First-principles data

## InGaZnO4 in a low-density amorphous state at 4.75 g/cm³, O atom (bonded to 1 In and 2 Zn at 1.88 to 1.99 Å), defect-free quenched configuration #4
r²SCAN results
remark: such values missed their lab check; a learned potential made the glass
¹⁷O quadrupolar coupling constant C_Q: 5.52 MHz
ηQ: 0.39

## amorphous mixed oxide of indium, gallium and zinc in the atomic proportions 1:3:2, O atom (bonded to 1 Ga and 2 Zn at 1.79 to 1.92 Å), defect-free quenched configuration #3
r2SCAN with semicore states results
remark: such values missed their lab check; a learned potential made the glass
¹⁷O quadrupolar coupling constant C_Q: 4.61 MHz

## amorphous mixed oxide of indium, gallium and zinc in the atomic proportions 4:2:3, O atom (bonded to 2 In and 2 Zn at 2.05 to 2.14 Å), defect-free quenched configuration #3
r2SCAN with semicore states results
remark: such values missed their lab check; a learned potential made the glass
¹⁷O quadrupolar coupling constant C_Q: 1.52 MHz

## amorphous mixed oxide of indium, gallium and zinc in the atomic proportions 5:1:6, O atom (bonded to 3 In and 1 Zn; 3.35 Å from the defect) at an O vacancy (charge 0; the missing O was bonded to 1 In and 3 Zn; nearest metals In at 1.5 Å, Zn at 1.5 Å, Zn at 2.4 Å, Zn at 2.9 Å and In at 3.5 Å)
LAK on r2SCAN geometries results
remark: such values missed their lab check; a learned potential made the glass; it may ionize in a larger cell; the sign means little, as η is near 1
¹⁷O quadrupolar coupling constant C_Q: 1.62 MHz

## amorphous mixed oxide of indium, gallium and zinc in the atomic proportions 3:1:2, O atom (neighbours Zn at 2.02 Å (which has 4 O), In at 2.15 Å (5 O), In at 2.17 Å (6 O), Zn at 2.23 Å (5 O); 3.23 Å from the defect) at an O vacancy holding one H (charge +1; as H on metal; the missing O was bonded to 2 In and 2 Zn; nearest metals Zn at 1.8 Å, In at 2.1 Å, In at 2.5 Å, Zn at 2.6 Å and In at 3.1 Å)
HSE06 on r2SCAN geometries results
remark: such values missed their lab check; a learned potential made the glass
¹⁷O quadrupolar coupling constant C_Q: 4.19 MHz
ηQ: 0.28

## amorphous mixed oxide of indium, gallium and zinc in the atomic proportions 2:2:1, O atom (bonded to 2 In and 1 Ga; 3.31 Å from the defect) at interstitial H (charge -1; as H on metal; nearest metals Zn at 1.6 Å, In at 2.3 Å, In at 2.6 Å, Ga at 3.4 Å and In at 3.6 Å)
r²SCAN results
remark: such values missed their lab check; a learned potential made the glass; usually not the lowest form at this charge
¹⁷O quadrupolar coupling constant C_Q: 4.53 MHz
ηQ: 0.37

## amorphous In-Ga oxide (In:Ga = 1:5), O atom (bonded to 3 Ga at 1.82 to 1.89 Å), defect-free, quenched sample 1
LAK on r2SCAN geometries results
remark: such values missed their lab check; a learned potential made the glass
¹⁷O quadrupolar coupling constant C_Q: 4.95 MHz

## amorphous In-Ga-Zn oxide (In:Ga:Zn = 2:1:1), O atom (bonded to 1 In and 2 Ga; 3.84 Å from the defect) at interstitial H (charge +1; as a hydroxyl; nearest metals In at 2.4 Å, In at 2.5 Å, Ga at 2.6 Å, In at 2.8 Å and In at 3.0 Å)
LAK on r2SCAN geometries results
remark: such values missed their lab check; a learned potential made the glass
¹⁷O quadrupolar coupling constant C_Q: 4.58 MHz